Computed values

Sc3TlB in Pm-3m, r2SCAN structure
functional: r2SCAN + spin-orbit coupling + Boltzmann transport with a constant mean free path
remark: not checked against measurements
orbital magnetoresistance with the field perpendicular to the current (three-axis average, field × mean free path = 100 T nm): 0.36 %
orbital magnetoresistance with the field perpendicular to the current (three-axis average, field × mean free path = 1000 T nm): 12 %
three-axis-averaged longitudinal orbital magnetoresistance at Bλ = 100 T·nm: 0.096 %
three-axis-averaged longitudinal orbital magnetoresistance at Bλ = 1000 T·nm: 2.9 %

LaAu in Cmcm, r2SCAN structure, axes a < c < b
functional: LAK + Boltzmann transport with a constant mean free path
remark: not checked against measurements
orbital magnetoresistance with the field perpendicular to the current (three-axis average, field × mean free path = 100 T nm): 1.7 %
orbital magnetoresistance with the field perpendicular to the current (three-axis average, field × mean free path = 1000 T nm): 45 %
three-axis-averaged longitudinal orbital magnetoresistance at Bλ = 100 T·nm: 0.73 %
three-axis-averaged longitudinal orbital magnetoresistance at Bλ = 1000 T·nm: 16 %

Zr2Al3 in Fdd2, r2SCAN structure, axes c < a < b
functional: r2SCAN + Boltzmann transport with a constant mean free path
remark: not checked against measurements
orbital magnetoresistance with the field perpendicular to the current (three-axis average, field × mean free path = 100 T nm): 1.5 %
orbital magnetoresistance with the field perpendicular to the current (three-axis average, field × mean free path = 1000 T nm): 43 %
three-axis-averaged longitudinal orbital magnetoresistance at Bλ = 100 T·nm: 0.52 %
three-axis-averaged longitudinal orbital magnetoresistance at Bλ = 1000 T·nm: 15 %

YRh2B2C in I4/mmm, r2SCAN structure
functional: r2SCAN + Boltzmann transport with a constant mean free path
remark: not checked against measurements
orbital magnetoresistance with the field perpendicular to the current (three-axis average, field × mean free path = 100 T nm): 1.0 %
orbital magnetoresistance with the field perpendicular to the current (three-axis average, field × mean free path = 1000 T nm): 24 %
three-axis-averaged longitudinal orbital magnetoresistance at Bλ = 100 T·nm: 0.36 %
three-axis-averaged longitudinal orbital magnetoresistance at Bλ = 1000 T·nm: 9.0 %

alpha-ThSi2-type LaGe2 in I41/amd, r2SCAN structure
functional: r2SCAN + spin-orbit coupling + Boltzmann transport with a constant mean free path
remark: not checked against measurements
orbital magnetoresistance with the field perpendicular to the current (three-axis average, field × mean free path = 100 T nm): 3.1 %
orbital magnetoresistance with the field perpendicular to the current (three-axis average, field × mean free path = 1000 T nm): 83 %
three-axis-averaged longitudinal orbital magnetoresistance at Bλ = 100 T·nm: 1.7 %
three-axis-averaged longitudinal orbital magnetoresistance at Bλ = 1000 T·nm: 28 %

ScPt2In in Fm-3m, r2SCAN structure
functional: r2SCAN + spin-orbit coupling + Boltzmann transport with a constant mean free path
remark: not checked against measurements; the lattice has imaginary phonons at 295 K in one or more functionals
orbital magnetoresistance with the field perpendicular to the current (three-axis average, field × mean free path = 100 T nm): 0.94 %
orbital magnetoresistance with the field perpendicular to the current (three-axis average, field × mean free path = 1000 T nm): 30 %
three-axis-averaged longitudinal orbital magnetoresistance at Bλ = 100 T·nm: 0.34 %
three-axis-averaged longitudinal orbital magnetoresistance at Bλ = 1000 T·nm: 9.6 %

TaBe12 in I4/mmm, r2SCAN structure
functional: LAK + Boltzmann transport with a constant mean free path
remark: not checked against measurements
orbital magnetoresistance with the field perpendicular to the current (three-axis average, field × mean free path = 100 T nm): 2.5 %
orbital magnetoresistance with the field perpendicular to the current (three-axis average, field × mean free path = 1000 T nm): 49 %
three-axis-averaged longitudinal orbital magnetoresistance at Bλ = 100 T·nm: 1.1 %
three-axis-averaged longitudinal orbital magnetoresistance at Bλ = 1000 T·nm: 27 %

Pd5InSe in P4/mmm, r2SCAN structure
functional: LAK + Boltzmann transport with a constant mean free path
remark: not checked against measurements
orbital magnetoresistance with the field perpendicular to the current (three-axis average, field × mean free path = 100 T nm): 1.5 %
orbital magnetoresistance with the field perpendicular to the current (three-axis average, field × mean free path = 1000 T nm): 41 %
three-axis-averaged longitudinal orbital magnetoresistance at Bλ = 100 T·nm: 0.47 %
three-axis-averaged longitudinal orbital magnetoresistance at Bλ = 1000 T·nm: 12 %

La2Ir3Ge5 in Ibam, r2SCAN structure, axes c < a < b
functional: HSE06 + Boltzmann transport with a constant mean free path
remark: not checked against measurements
orbital magnetoresistance with the field perpendicular to the current (three-axis average, field × mean free path = 100 T nm): 5.3 %
orbital magnetoresistance with the field perpendicular to the current (three-axis average, field × mean free path = 1000 T nm): 99 %
three-axis-averaged longitudinal orbital magnetoresistance at Bλ = 100 T·nm: 2.3 %
three-axis-averaged longitudinal orbital magnetoresistance at Bλ = 1000 T·nm: 26 %

h-ZrRuAs, r2SCAN structure
functional: LAK + Boltzmann transport with a constant mean free path
remark: not checked against measurements
orbital magnetoresistance with the field perpendicular to the current (three-axis average, field × mean free path = 100 T nm): 2.4 %
orbital magnetoresistance with the field perpendicular to the current (three-axis average, field × mean free path = 1000 T nm): 53 %
three-axis-averaged longitudinal orbital magnetoresistance at Bλ = 100 T·nm: 1.3 %
three-axis-averaged longitudinal orbital magnetoresistance at Bλ = 1000 T·nm: 27 %

IrBi2 in P2_1/c, r2SCAN structure, axes b < a < c
functional: LAK + Boltzmann transport with a constant mean free path
remark: not checked against measurements; without dispersion, so weakly bound layers or chains may lie too far apart; its Fermi surface is small, so slight doping could change this greatly
orbital magnetoresistance with the field perpendicular to the current (three-axis average, field × mean free path = 100 T nm): 5.1 %
orbital magnetoresistance with the field perpendicular to the current (three-axis average, field × mean free path = 1000 T nm): 230 %
three-axis-averaged longitudinal orbital magnetoresistance at Bλ = 100 T·nm: 1.5 %
three-axis-averaged longitudinal orbital magnetoresistance at Bλ = 1000 T·nm: 20 %

TaNiB2 in Pnma, r2SCAN structure, axes b < a < c
functional: LAK + Boltzmann transport with a constant mean free path
remark: not checked against measurements
orbital magnetoresistance with the field perpendicular to the current (three-axis average, field × mean free path = 100 T nm): 1.8 %
orbital magnetoresistance with the field perpendicular to the current (three-axis average, field × mean free path = 1000 T nm): 36 %
three-axis-averaged longitudinal orbital magnetoresistance at Bλ = 100 T·nm: 0.68 %
three-axis-averaged longitudinal orbital magnetoresistance at Bλ = 1000 T·nm: 14 %

CsCl-type YAg, r2SCAN structure
functional: LAK + Boltzmann transport with a constant mean free path
remark: not checked against measurements
orbital magnetoresistance with the field perpendicular to the current (three-axis average, field × mean free path = 100 T nm): 0.64 %
orbital magnetoresistance with the field perpendicular to the current (three-axis average, field × mean free path = 1000 T nm): 19 %
three-axis-averaged longitudinal orbital magnetoresistance at Bλ = 100 T·nm: 0.22 %
three-axis-averaged longitudinal orbital magnetoresistance at Bλ = 1000 T·nm: 4.1 %

Y3Ge5 in Fdd2, r2SCAN structure, axes a < c < b
functional: PBEsol + Boltzmann transport with a constant mean free path
remark: not checked against measurements
orbital magnetoresistance with the field perpendicular to the current (three-axis average, field × mean free path = 100 T nm): 3.6 %
orbital magnetoresistance with the field perpendicular to the current (three-axis average, field × mean free path = 1000 T nm): 77 %
three-axis-averaged longitudinal orbital magnetoresistance at Bλ = 100 T·nm: 1.2 %
three-axis-averaged longitudinal orbital magnetoresistance at Bλ = 1000 T·nm: 17 %

NaMo6Se8 in R-3, r2SCAN structure
functional: PBEsol + Boltzmann transport with a constant mean free path
remark: not checked against measurements
orbital magnetoresistance with the field perpendicular to the current (three-axis average, field × mean free path = 100 T nm): 1.2 %
orbital magnetoresistance with the field perpendicular to the current (three-axis average, field × mean free path = 1000 T nm): 37 %
three-axis-averaged longitudinal orbital magnetoresistance at Bλ = 100 T·nm: 0.78 %
three-axis-averaged longitudinal orbital magnetoresistance at Bλ = 1000 T·nm: 21 %

Mg3Pd in P6_3cm, r2SCAN structure
functional: LAK + Boltzmann transport with a constant mean free path
remark: not checked against measurements
orbital magnetoresistance with the field perpendicular to the current (three-axis average, field × mean free path = 100 T nm): 11 %
orbital magnetoresistance with the field perpendicular to the current (three-axis average, field × mean free path = 1000 T nm): 160 %
three-axis-averaged longitudinal orbital magnetoresistance at Bλ = 100 T·nm: 5.3 %
three-axis-averaged longitudinal orbital magnetoresistance at Bλ = 1000 T·nm: 50 %